Calculated properties

* BiCu3 (P63/mmc): SG4 ΔH_f 0.13 eV/atom